Calculated properties

compound	case	functional	remark	result
TiN(111), with a full layer of O in the places of the next N, and H on one O in three, carrying the product of O-H* + Ru(dmbd)(CO)3 → O-Ru(CO)3(dmbd·H)*	H2 adsorbed, 0.93 nm² slab cell, gas phase at 10 Pa	transition-state theory on optB88-vdW//r²SCAN+rVV10	not checked against measurements; includes a rearrangement of the surface	log10 of the equilibrium fractional coverage by the intact molecule, ignoring reactions (250 °C) -9.5
bare amorphous HfO2	reaction Mo(PhEt)2 → Mo(PhEt)* + PhEt (Mo(PhEt)2 = bis(ethylbenzene)molybdenum), 1.19 nm² cell, gas at 10 Pa	transition-state theory on rev-vdW-DF2//r²SCAN+rVV10	this method missed its lab check on sticking probabilities; a higher saddle may lie on the way; a lower path may exist; an unconfirmed saddle; an upper limit; one patch of a glass that a learned potential made	log10 of the reaction probability per collision (250 °C) -10.9
pristine W(110)	MoCl5 adsorbed on a full inhibitor layer of acetone (bound by acetone → C3H5O* + ½ H2; 4.7 per nm²), A = 1.48 nm² per cell	r²SCAN+rVV10	the adsorbed precursor is ionized, so this holds only at about one per cell	shortest distance from the molecule's Cl to an inhibitor's H 2.53 Å; height of the precursor's Mo above the undisturbed layer's top heavy atom 2.1 Å; net Bader charge of the adsorbed molecule -0.84 e
amorphous SiO2 with 4.1 OH per 100 Å² of surface	reaction Ru(tmm)(CO)3 → Ru(tmm)(CO)2* + CO (Ru(tmm)(CO)3 = tricarbonyl(trimethylenemethane)ruthenium) at a full inhibitor layer of (dimethylamino)dimethyl(octyl)silane (bound by SiMe2(nOct)(NMe2) + H* → SiC10H23* + C2H7N; 2.8 per nm²), A = 1.45 nm² per cell	r²SCAN+rVV10	not checked against measurements; from a constrained structure, not a true saddle; one patch of a glass that a learned potential made; the slab has a lower form	transition-state energy (relative to the separated reactants) 3.46 eV; activation barrier (from the adsorbed state) 4.21 eV; shift of the transition-state energy by the inhibitor (inhibited less uninhibited surface, each at its best site) 2.42 eV